Computed values

We ran r²SCAN+rVV10 with HSE06 band edges on cubic BP (111)A on hexagonal MoSe2 (0001), coincidence cell 2 and found that its valence band step from MoSe2 to BP is 0.0448 eV and its conduction band step from MoSe2 to BP is 0.594 eV. When antifluorite Mg2Si (110) on rock-salt NaI (100), coincidence cell 3 is calculated with r²SCAN+rVV10 with HSE06 band edges, the valence band step from NaI to Mg2Si is 2.81 eV and the conduction band step from NaI to Mg2Si is -1.12 eV. We ran r²SCAN+rVV10 with HSE06 band edges on c-BN (110) on tetragonal BaO2 (001) and found that its valence band step from BaO2 to BN is -1.65 eV and its conduction band step from BaO2 to BN is 0.286 eV. When I4/mcm SrS2(001) on R-3m BaNiF6(11-20) is calculated with r²SCAN+rVV10 with HSE06 band edges, the valence band step from BaNiF6 to SrS2 is 3.55 eV and the conduction band step from BaNiF6 to SrS2 is 1.94 eV. We ran r²SCAN+rVV10 with HSE06 band edges on cubic HfO2 (110) on cubic ZnSe2 (110) and found that its valence band step from ZnSe2 to HfO2 is -2.86 eV and its conduction band step from ZnSe2 to HfO2 is 0.919 eV. We ran r²SCAN+rVV10 with HSE06 band edges on pyrochlore Lu2Sn2O7 (110) on tetragonal BaTiO3 (110) and found that its valence band step from BaTiO3 to Lu2Sn2O7 is -1.12 eV and its conduction band step from BaTiO3 to Lu2Sn2O7 is 0.0466 eV. When cubic Xe (100) on cubic GeTe (100) is calculated with r²SCAN+rVV10 with HSE06 band edges, the valence band step from GeTe to Xe is -3.83 eV and the conduction band step from GeTe to Xe is 2.86 eV. We ran r²SCAN+rVV10 with HSE06 band edges on cubic CdSe (111)A on trigonal Ge2Sb2Te5 (0001) and found that its valence band step from Ge2Sb2Te5 to CdSe is -0.403 eV and its conduction band step from Ge2Sb2Te5 to CdSe is 0.654 eV. When orthorhombic Ba2ZnAs2 (110) on tetragonal CuGaS2 (101) is calculated with r²SCAN+rVV10 with HSE06 band edges, the valence band step from CuGaS2 to Ba2ZnAs2 is 1.65 eV and the conduction band step from CuGaS2 to Ba2ZnAs2 is 0.585 eV. When cubic ScPdSb (110) on cubic Ba2MgWO6 (110) is calculated with r²SCAN+rVV10 with HSE06 band edges, the valence band step from Ba2MgWO6 to ScPdSb is 4.04 eV and the conduction band step from Ba2MgWO6 to ScPdSb is 0.152 eV. We ran r²SCAN+rVV10 with HSE06 band edges on h-YInO3 (11-20) on cubic ZnSe (110) and found that its valence band step from ZnSe to YInO3 is -1.53 eV and its conduction band step from ZnSe to YInO3 is -0.295 eV. When rhombohedral NiBr2 (0001) on wurtz-stannite Cu2MgSiS4 (010) is calculated with r²SCAN+rVV10 with HSE06 band edges, the valence band step from Cu2MgSiS4 to NiBr2 is -1.26 eV and the conduction band step from Cu2MgSiS4 to NiBr2 is -1.09 eV.